[HISS] regular Si–O bond near the interface between amorphous SiO₂ and amorphous Y₂O₃ on top of it, 0.7 Å into the amorphous SiO2 from interface 1, total charge 0, reaction: among the atoms of Si-O + a free H atom, a step that breaks Y-O, Y-O and Si-O and forms Y-O, Y-O, Y-O and O-H (remark: one path at one site in one model; a more direct path may be much lower; an end point may not be fully relaxed; may include a change elsewhere in the stack; not checked against measurements): energy of the transition state relative to the neutral site alone and a free H atom = 1.62 eV